First-principles data

formula, case, functional, remark, C_Q(¹⁷O) [MHz]
amorphous InGaZnO4 of low density (5.24 g/cm³), "O atom (bonded to 1 In, 1 Ga and 1 Zn at 1.84 to 2.02 Å), defect-free, quenched sample 8", HSE06 on r2SCAN geometries, such values missed their lab check; a learned potential made the glass, 5.47